Computed values

Calculations on the reaction [C6H6N]* + HfCp2Me2 → Me* + [C6H6N]Hf(C5H5)2Me (HfCp2Me2 = bis(cyclopentadienyl)dimethylhafnium) at a full inhibitor layer of aniline (bound by aniline → C6H6N* + ½ H2; 5.4 per nm²) on clean Cu(111) surface (10 Pa gas pressure, 1.48 nm² cell) with transition-state theory on rev-vdW-DF2//r2SCAN+rVV10 (remark: not checked against measurements; a higher saddle may lie on the way; a surface atom is drawn up, over an unknown barrier; an inhibitor lifts off the surface, over an unknown barrier; from a constrained structure, not a true saddle; includes a rearrangement of the surface; the top may be a constrained point on the way into the layer; with estimated vibrations) yield a log10(r_net / s⁻¹) per site at 150 °C, competing reactions neglected of -17.0, a log10(r_net / s⁻¹) per site at 250 °C, competing reactions neglected of -14.1 and a log10(r_net / s⁻¹) per site at 350 °C, competing reactions neglected of -12.1.
With transition-state theory on r2SCAN+rVV10, we obtain for the reaction C8H20NSi* → CH2* + C7H18NSi* at a full inhibitor layer of (tert-butyl)(dimethylamino)dimethylsilane (bound by SiMe2(tBu)(NMe2) → SiC8H20N* + ½ H2; 1.9 per nm²) on clean Ru(0001) surface (1.57 nm² surface unit cell) (remark: this method missed its lab check on layers' densities and losses; faster ways of decomposing weren't searched; other bonds change too; the product can fall back, so it assumes a further step that takes 1 s; the products may lie far above their lowest places; with estimated vibrations) a log10(r_net / s⁻¹) per site at 150 °C, competing reactions neglected of -2.6, a log10(r_net / s⁻¹) per site at 250 °C, competing reactions neglected of -2.2, a log10(r_net / s⁻¹) per site at 350 °C, competing reactions neglected of -1.9 and a log10(r_net / s⁻¹) per site at 450 °C, competing reactions neglected of -1.7.
Calculations on the reaction [C6H6O3P]* + Ru(tmm)(CO)3 → [C6H6O3P]Ru(tmm)(CO)2* + CO (Ru(tmm)(CO)3 = tricarbonyl(trimethylenemethane)ruthenium) at a full inhibitor layer of phenylphosphonic acid (bound by PhPO3H2 + OH* → PC6H6O3* + H2O; 3.4 per nm²), less one molecule per cell, on amorphous SiO₂ with 4.1 OH/nm² (10 Pa gas pressure, 1.45 nm² cell) with transition-state theory on HSE06-D3(BJ)//r2SCAN+rVV10 (remark: not checked against measurements; an unconfirmed saddle; one patch of a glass that a learned potential made; the slab has a lower form; with estimated vibrations) yield a log10(r_net / s⁻¹) per site at 150 °C, competing reactions neglected of -12.5, a log10(r_net / s⁻¹) per site at 250 °C, competing reactions neglected of -10.2 and a log10(r_net / s⁻¹) per site at 350 °C, competing reactions neglected of -8.6.
Calculations on the reaction HfCp(OMe)3 → C8H13HfO3* + H* (by C-H scission; HfCp(OMe)3 = (cyclopentadienyl)trimethoxohafnium) at a full inhibitor layer of butanethiol (bound by BuSH → C4H9S* + ½ H2; 6.1 per nm²) on bare W(110) (1.48 nm² cell, gas at 10 Pa) with transition-state theory on optB88-vdW//r2SCAN+rVV10 (remark: not checked against measurements; from a constrained structure, not a true saddle; the final products' energy is unknown; the inhibitors move aside, over an unknown barrier; with estimated vibrations) yield a log10(r_net / s⁻¹) per site at 150 °C, competing reactions neglected of -70.1, a log10(r_net / s⁻¹) per site at 250 °C, competing reactions neglected of -58.1 and a log10(r_net / s⁻¹) per site at 350 °C, competing reactions neglected of -50.0.
With transition-state theory on optB88-vdW//r2SCAN+rVV10, we obtain for the reaction HfCpCl3 → C5H4Cl3Hf* + H* (by C-H scission, with the H going to the surface's N; HfCpCl3 = trichloro(cyclopentadienyl)hafnium) on clean c-TaN(100), distorted (10 Pa gas pressure, 1.54 nm² cell) (remark: r2SCAN+rVV10 missed its lab check on sticking probabilities; a structure isn't fully relaxed; its electronic state is in doubt; the ideal slab's distortion is peculiar to this cell; the product can fall back, so it assumes a further step that takes 1 s; with estimated vibrations) a log10(r_net / s⁻¹) per site at 150 °C, competing reactions neglected of -7.4, a log10(r_net / s⁻¹) per site at 250 °C, competing reactions neglected of -5.8, a log10(r_net / s⁻¹) per site at 350 °C, competing reactions neglected of -4.8 and a log10(r_net / s⁻¹) per site at 450 °C, competing reactions neglected of -4.0.
Calculations on the reaction N-H* + RuCp2 → N-Ru(C5H5)* + CpH (RuCp2 = bis(cyclopentadienyl)ruthenium) on amorphous Si₂N₂O with surface coverages of 1.7 nm⁻² for NH₂, 3.4 nm⁻² for OH and 3.4 nm⁻² for NH (10 Pa gas pressure, 1.18 nm² cell) with transition-state theory on ωB97M-V//r2SCAN+rVV10 (remark: r2SCAN+rVV10 missed its lab check on sticking probabilities; its edge-sharing tetrahedra may be unusually reactive; one patch of a glass that a learned potential made; the product can fall back, so it assumes a further step that takes 1 s; the slab has a lower form; with estimated vibrations) yield a log10(r_net / s⁻¹) per site at 150 °C, competing reactions neglected of -26.3, a log10(r_net / s⁻¹) per site at 250 °C, competing reactions neglected of -20.3, a log10(r_net / s⁻¹) per site at 350 °C, competing reactions neglected of -16.3 and a log10(r_net / s⁻¹) per site at 450 °C, competing reactions neglected of -13.6.
Calculations on the reaction O-[C4H12NSi]* + Hf(NEtMe)4 → O-Hf(NEtMe)3* + [C4H12NSi]NEtMe (Hf(NEtMe)4 = tetrakis(ethylmethylamido)hafnium) at a full inhibitor layer of bis(dimethylamino)dimethylsilane (bound by SiMe2(NMe2)2 + H* → SiC4H12N* + C2H7N; 1.7 per nm²) on amorphous HfO₂ with 6.7 OH/nm² (10 Pa gas pressure, 1.19 nm² cell) with transition-state theory on rev-vdW-DF2//r2SCAN+rVV10 (remark: not checked against measurements; a higher saddle may lie on the way; from a constrained structure, not a true saddle; one patch of a glass that a learned potential made; other bonds change too; the true top may be higher; with estimated vibrations) yield a log10(r_net / s⁻¹) per site at 150 °C, competing reactions neglected of -19.0, a log10(r_net / s⁻¹) per site at 250 °C, competing reactions neglected of -16.5 and a log10(r_net / s⁻¹) per site at 350 °C, competing reactions neglected of -14.7.
Calculations on the reaction [C4H9S]* + Ru(EtCp)2 → EtCp* + [C4H9S]Ru(EtCp) (Ru(EtCp)2 = bis(ethylcyclopentadienyl)ruthenium) at a full inhibitor layer of butanethiol (bound by BuSH + NH2* → C4H9S* + NH3; 3.4 per nm²), less one molecule per cell, on Si(100)-(2×1), with one NH2 and one H on each dimer, and every NH2 on the same side of the row (1.18 nm² cell, gas at 10 Pa) with transition-state theory on optB88-vdW//r2SCAN+rVV10 (remark: not checked against measurements; a higher saddle may lie on the way; crowded by its periodic images; from a constrained structure, not a true saddle; with estimated vibrations) yield a log10(r_net / s⁻¹) per site at 150 °C, competing reactions neglected of -34.3, a log10(r_net / s⁻¹) per site at 250 °C, competing reactions neglected of -26.9 and a log10(r_net / s⁻¹) per site at 350 °C, competing reactions neglected of -23.1.